{"formula": "amorphous 1:3:6 indium-gallium-zinc oxide", "case": "Zn atom (bonded to 4 O; to 3 O without the defect; 2.63 Å from the defect) at interstitial H (charge -1; as a hydroxyl; nearest metals Zn at 2.5 Å, Zn at 2.6 Å, Zn at 2.7 Å, Ga at 2.8 Å and Ga at 2.8 Å)", "xc": "LAK on r²SCAN geometries", "remark": "such values missed their lab check; a learned potential made the glass; metals trap two of the electrons, and in HSE06 such forms are almost never as stable as charge +1", "quadrupole coupling C_Q of ⁶⁷Zn [MHz]": 28.5}
{"formula": "amorphous SiO2 surface bearing 4.1 OH groups per nm²", "case": "reaction C2H5O* + H* → EtOH at a full inhibitor layer of ethanol (bound by EtOH + OH* → C2H5O* + H2O; 3.4 per nm²), surface cell area 1.45 nm²", "xc": "r²SCAN+rVV10", "remark": "one patch of a glass that a learned potential made; the slab has a lower form", "length of the new O-Si bond in the product [Å]": 1.66}
{"formula": "β-silicon nitride", "case": "interstitial B", "xc": "hybrid DFT (HSE06)", "remark": "the guest may have taken a host atom's site", "distance from the B atom to its nearest neighbour, N (charge +1) [Å]": 1.47, "distance from the B atom to its nearest neighbour, N (charge 0) [Å]": 1.49}
{"formula": "cubic STO", "sg": "Pm-3m", "case": "Ta-on-Ti substitution, dopant-favourable growth limit, (Δμ_Ta, Δμ_Ti) = (0, -0.94) eV with respect to the elements", "xc": "r²SCAN with HSE06 band edges + a hydrogenic model with r²SCAN's band mass", "remark": "not checked against measurements", "formation energy with Fermi level at valence band top (charge 0) [eV]": -0.04}
{"formula": "indium(III) phosphide (InP)", "case": "interstitial Si", "xc": "DD-RSH-CAM", "remark": "a lower state may be missing; the guest may have taken a host atom's site; a further charge may be stable; this method missed its lab check", "lowest stable charge [e]": 0.00}
{"formula": "wurtzite GaN", "sg": "P63mc", "case": "Al on Ga's site next to interstitial H, in its lowest form at each charge", "xc": "DFT (r2SCAN)", "remark": "not checked against measurements", "transition level above valence band (+1/-1) [eV]": 2.16, "pressure coefficient of the transition level's height above the valence band (+1/-1) [meV/GPa]": -11, "pressure coefficient of the transition level's depth below the conduction band (+1/-1) [meV/GPa]": 47}
{"formula": "model 2 of the SiO2/Si(110) interface", "case": "Si atom (bonded to 4 O at 1.60 to 1.63 Å; 4.6 Å into the amorphous SiO2 from the interface) in a stack", "xc": "hybrid DFT (HSE06)", "remark": "one small model of the interface", "intrinsic-atomic-orbital (IAO) charge of Si (ground state) [e]": 1.84}
{"formula": "gas-phase reaction HfCpCl3 + Si(OH)(OSiH3)3 → HfCp(OH)Cl2 + SiCl(OSiH3)3", "case": "second reactant: a molecular model of a lone silanol; surface modeled: silica", "xc": "r²SCAN-D4//ωB97X-D3(BJ)", "remark": "not checked against measurements; the saddle lies below the separated products; another of the model's groups binds in the highest saddle, which may lie too low", "activation enthalpy at 298 K (from separated reactants, singlet path) [kJ/mol]": 37.4}
{"formula": "L12 NbZn3", "sg": "Pm-3m", "case": "r2SCAN structure", "xc": "LAK + Boltzmann transport with a constant relaxation time", "remark": "the same calculation in r2SCAN missed its lab check on Hall coefficients for a constant mean free path; the mean Hall coefficient's sign depends on the scattering that is assumed", "ordinary weak-field Hall coefficient at 295 K (negative if electron-like) [×10⁻¹⁰ m³/C]": -2.27}
{"formula": "H2O2 adsorbed on CH3-terminated Si(111), with one CH3 on each top Si atom", "case": "intact molecule, surface coverage 0.87 nm^-2", "xc": "ωB97M-V//r²SCAN+rVV10", "remark": "not checked against measurements; at best metastable, as a reacted form is lower in r2SCAN+rVV10", "adsorption energy (negative if bound) [eV]": -0.19}
{"formula": "Si2N2O with an amorphous structure", "case": "reaction Si-O + H2O → Si-OH + H-O of one molecule with one Si-O bond, representative scissile bond of 1.61 Å, attacked Si center bearing 3 O and 1 N, departing O 2-fold coordinated by Si with a bond angle of 122°", "xc": "transition-state theory on r²SCAN+rVV10", "remark": "not checked against measurements; a learned potential made the glass; may be several orders of magnitude too high; the attacked bond doesn't fully break; no tunnelling or back reaction", "log10 of the rate constant in s⁻¹ (once the molecule is beside the bond, 25 °C)": -29.1, "log10 of the rate per bond in s⁻¹ (in equilibrium with the gas at 1 bar, 25 °C)": -34.9}
{"formula": "AlN(0001), with NH2 on three in four of the top Al atoms and NH3 on the rest", "case": "Si atom (in Cl5Si2; bonded to 3 Cl and Si) of reacted Si2Cl6 (split into Cl5H2NSi2 (with NH2 from the slab, with no bond to the surface) and Cl (on Al)), coverage 1.00 per nm²", "xc": "r²SCAN on r²SCAN+rVV10 geometries", "remark": "the slab has an unscreened polarization field; other products may be lower", "Bader charge of Si (ground state) [e]": 1.96, "Bader charge of Si (with the core hole, counting its charge) [e]": 1.35, "adsorbate's gain of Bader electrons with the core hole (which overstates the charge transfer)": 0.12}
{"formula": "rock-salt TiN", "sg": "Fm-3m", "case": "Zr migration by the vacancy mechanism, path: the lowest for long-range travel, on Ti's site, paired with a vacancy of Ti", "xc": "RPBE", "remark": "not checked against measurements", "migration barrier [eV]": 4.24, "migration volume (positive if pressure raises the barrier) [Å³]": 4.4, "slope of the migration barrier with tensile biaxial strain in the (001) plane (minimum over orientations) [meV/%]": -292, "slope of the migration barrier with tensile biaxial strain in the (001) plane (maximum over orientations) [meV/%]": -21, "slope of the migration barrier with tensile strain under uniaxial stress along [100] (minimum over orientations) [meV/%]": -119, "slope of the migration barrier with tensile strain under uniaxial stress along [100] (maximum over orientations) [meV/%]": 102}
{"formula": "polar orthorhombic (Pca21) Hf0.5Zr0.5O2 with Ge on 6.25% of the cation sites", "case": "clamped to the polar phase's (001) plane at +2% biaxial strain, in its own lowest orientation, one quasi-random Hf15Zr15Ge2O64 cell", "xc": "r²SCAN+rVV10", "effective coordination number of Ge": 5.6, "mean bond length of Ge [Å]": 1.920, "effective coordination number of Hf": 6.2, "mean bond length of Hf [Å]": 2.116, "effective coordination number of Zr": 6.4, "mean bond length of Zr [Å]": 2.140}
{"formula": "P21/c monoclinic ZrO2 with cation-site Sc (3.12%) and anion-site Cl (1.56%)", "case": "stress-free, Zr31ScO63Cl SQS supercell, one configuration", "xc": "r²SCAN+rVV10", "mean static permittivity (at fixed strain)": 20.2, "lowest principal static permittivity (at fixed strain)": 16.5, "middle principal static permittivity (at fixed strain)": 21.2, "highest principal static permittivity (at fixed strain)": 22.8}
{"formula": "reaction Mo(N(CH3)2)2(NH)* → Mo(N(CH3)2)2* + NH* on Mo/N-terminated β-Mo2N(001)", "xc": "rev-vdW-DF2", "remark": "this method puts whole depositions too far uphill", "reaction energy (each species adsorbed separately) [eV]": -0.21}